Computed values

Within r2SCAN molecular dynamics, one impact of a neutral 50 eV Ar atom on adsorbate-free Ru(0001) (θ = 0° from the surface normal, impact parameter b = 0.77 Å (Ru, top layer) and 1.30 Å (Ru, depth 2.0 Å), T_slab = 0 K, depth = 0 at the topmost host atom, negative above) (remark: one trajectory, not a mean) is found to have a kinetic energy of the target slab 130.2 fs into the simulation of 7.53 eV and a kinetic energy of the target slab 546.9 fs into the simulation of 6.88 eV.
Within r2SCAN molecular dynamics, one impact of a neutral 50 eV Ar atom on free-standing SLG (0° off normal, aimed 0.1 Å from the center of the most open top-layer hollow, initial line of flight 1.32 and 1.36 Å from two top C atoms, T_sub = 0 K, depth w.r.t. the uppermost host atom (+ below, − above)) (remark: one trajectory, not a mean) is found to have a kinetic energy of the target slab 0.8 fs into the simulation of 0.00 eV, a kinetic energy of the target slab 5 fs into the simulation of 0.00 eV, a kinetic energy of the target slab 9.3 fs into the simulation of 0.06 eV, a kinetic energy of the target slab 13.8 fs into the simulation of 1.40 eV, a kinetic energy of the target slab 16 fs into the simulation of 3.49 eV and a kinetic energy of the target slab 21.4 fs into the simulation of 11.25 eV.
One impact of a neutral 35 eV Ar atom on adsorbate-free Mo(110) (arriving at 90° to the surface plane, directed at a point 0.1 Å from the highest molybdenum atom, line of approach 0.10 Å from top Mo and 1.47 Å from Mo 2.1 Å down from the top, target at 0 K, depths beneath the host's outermost atom, negative toward the vacuum) was studied in r2SCAN molecular dynamics (remark: one trajectory, not a mean), where its kinetic energy of the target slab 1 fs into the simulation equals 0.00 eV, its kinetic energy of the target slab 6 fs into the simulation equals 0.00 eV, its kinetic energy of the target slab 11 fs into the simulation equals 0.00 eV, its kinetic energy of the target slab 16 fs into the simulation equals 0.00 eV, its kinetic energy of the target slab 21.4 fs into the simulation equals 0.56 eV and its kinetic energy of the target slab 25.2 fs into the simulation equals 7.33 eV.
Within r2SCAN molecular dynamics, one impact of a neutral 25 eV Ar atom on monolayer of WS2 (incident along the normal, on a line that passes 1.08 Å from S at the top and 1.12 Å from W 1.6 Å below the top, slab at 0 K, depths below the host's highest atom, negative above it) (remark: one trajectory, not a mean) is found to have a kinetic energy of the target slab 681.5 fs into the simulation of 8.60 eV.
Within r2SCAN molecular dynamics, one impact of a neutral 50 eV Ar atom on Si(100)-(2×1):Br with one Br per dimer Si atom (incident at 30° from the normal, on a line that passes 1.73 Å from Br 2.1 Å above the top and 1.54 Å from Si 1.2 Å below the top, slab at 0 K, depths below the host's highest atom, negative above it) (remark: one trajectory, not a mean) is found to have a kinetic energy of the target slab 0.8 fs into the simulation of 0.00 eV, a kinetic energy of the target slab 5 fs into the simulation of 0.00 eV, a kinetic energy of the target slab 9.2 fs into the simulation of 0.00 eV, a kinetic energy of the target slab 13.4 fs into the simulation of 0.02 eV, a kinetic energy of the target slab 17.8 fs into the simulation of 0.25 eV and a kinetic energy of the target slab 22.6 fs into the simulation of 1.44 eV.
One impact of a neutral 35 eV Ar atom on bare non-crystalline Al2O3 (θ = 0°, aim point 0.1 Å from the topmost Al, impact parameter 0.10 Å to an Al 0.5 Å below the top and 1.69 Å to an O at the top, T = 0 K, depth positive below the host's top atom, negative above) was studied in r2SCAN molecular dynamics (remark: one trajectory, not a mean; a learned potential made the glass), where its kinetic energy of the target slab 1 fs into the simulation equals 0.00 eV, its kinetic energy of the target slab 6 fs into the simulation equals 0.00 eV, its kinetic energy of the target slab 11 fs into the simulation equals 0.00 eV, its kinetic energy of the target slab 16 fs into the simulation equals 0.06 eV, its kinetic energy of the target slab 22.3 fs into the simulation equals 7.04 eV and its kinetic energy of the target slab 46.6 fs into the simulation equals 16.80 eV.
Within r2SCAN molecular dynamics, one impact of a neutral 50 eV Ar atom on reconstructed bare β-Si3N4(0001) (normal impact, in-plane distance from the aim point 0.67 Å for N (depth 0.5 Å) and 1.64 Å for Si (depth 0.9 Å), sample at 0 K, depths referenced to the topmost host atom, negative outward) (remark: one trajectory, not a mean) is found to have a kinetic energy of the target slab 0.8 fs into the simulation of 0.00 eV, a kinetic energy of the target slab 5 fs into the simulation of 0.00 eV, a kinetic energy of the target slab 9.2 fs into the simulation of 0.05 eV, a kinetic energy of the target slab 13.6 fs into the simulation of 1.46 eV, a kinetic energy of the target slab 18.7 fs into the simulation of 5.40 eV and a kinetic energy of the target slab 24.7 fs into the simulation of 10.43 eV.
Within r2SCAN molecular dynamics, one impact of a neutral 5 eV F atom on bare Cu(111) (incident along the normal, on a line that passes 0.71 Å from Cu at the top and 1.90 Å from Cu at the top, slab at 0 K, depths below the host's highest atom, negative above it) (remark: the total energy wasn't well conserved; one trajectory, not a mean) is found to have a kinetic energy of the target slab 44.3 fs into the simulation of 2.41 eV, a kinetic energy of the target slab 53.5 fs into the simulation of 1.77 eV, a kinetic energy of the target slab 159.4 fs into the simulation of 2.70 eV, a kinetic energy of the target slab 336.9 fs into the simulation of 2.23 eV, a kinetic energy of the target slab 482.2 fs into the simulation of 1.57 eV and a kinetic energy of the target slab 686.2 fs into the simulation of 1.69 eV.
One impact of a neutral 50 eV Ar atom on GaN(0001) with 75% of a monolayer of Cl, counted per top Ga atom (normal-incidence trajectory aimed 0.1 Å off the highest atom (Cl), 0.13 Å from Cl at height 2.1 Å above the top and 0.40 Å from top-level Ga, slab at 0 K, depths from the highest host atom, positive downward) was studied in r2SCAN molecular dynamics (remark: one trajectory, not a mean), where its kinetic energy of the target slab 0.8 fs into the simulation equals 0.00 eV, its kinetic energy of the target slab 5 fs into the simulation equals 0.00 eV, its kinetic energy of the target slab 9.2 fs into the simulation equals 0.01 eV, its kinetic energy of the target slab 13.5 fs into the simulation equals 0.37 eV, its kinetic energy of the target slab 18.8 fs into the simulation equals 10.99 eV and its kinetic energy of the target slab 20.1 fs into the simulation equals 17.86 eV.
One impact of a neutral 25 eV Ar atom on F/SiO2(101) (α-cristobalite, F coverage 4.9 nm⁻²) (θ = 0° from the surface normal, impact parameter b = 0.67 Å (F, height 0.9 Å) and 1.21 Å (Si, depth 0.6 Å), T_slab = 0 K, depth = 0 at the topmost host atom, negative above) was studied in r2SCAN molecular dynamics (remark: one trajectory, not a mean), where its kinetic energy of the target slab 1.2 fs into the simulation equals 0.00 eV, its kinetic energy of the target slab 7.1 fs into the simulation equals 0.00 eV, its kinetic energy of the target slab 13 fs into the simulation equals 0.05 eV, its kinetic energy of the target slab 20.4 fs into the simulation equals 3.15 eV, its kinetic energy of the target slab 31.6 fs into the simulation equals 11.91 eV and its kinetic energy of the target slab 42.7 fs into the simulation equals 10.16 eV.
Within r2SCAN molecular dynamics, one impact of a neutral 25 eV Ar atom on initially bare monoclinic HfO2(-111), after adding 10.7 HF per nm² (incident along the normal, aimed at a point 0.1 Å from the highest Hf atom, on a line that passes 1.08 Å from F 1.5 Å above the top and 1.79 Å from F 0.9 Å above the top, slab at 0 K, depths below the host's highest atom, negative above it) (remark: the total energy wasn't well conserved; one trajectory, not a mean) is found to have a kinetic energy of the target slab 1.2 fs into the simulation of 0.00 eV, a kinetic energy of the target slab 7.1 fs into the simulation of 0.00 eV, a kinetic energy of the target slab 13 fs into the simulation of 0.04 eV, a kinetic energy of the target slab 19.1 fs into the simulation of 1.38 eV, a kinetic energy of the target slab 27.3 fs into the simulation of 8.77 eV and a kinetic energy of the target slab 34.1 fs into the simulation of 11.39 eV.
One impact of a neutral 25 eV Cl atom on bare non-crystalline InGaZnO4 (normal impact, in-plane distance from the aim point 0.86 Å for O (depth 2.0 Å) and 1.02 Å for Zn (depth 2.0 Å), sample at 0 K, depths referenced to the topmost host atom, negative outward) was studied in r2SCAN molecular dynamics (remark: one trajectory, not a mean; a learned potential made the glass), where its kinetic energy of the target slab 32.7 fs into the simulation equals 14.00 eV, its kinetic energy of the target slab 49.4 fs into the simulation equals 16.72 eV, its kinetic energy of the target slab 101.9 fs into the simulation equals 10.33 eV, its kinetic energy of the target slab 143.1 fs into the simulation equals 9.36 eV, its kinetic energy of the target slab 185.1 fs into the simulation equals 8.02 eV and its kinetic energy of the target slab 269.7 fs into the simulation equals 8.34 eV.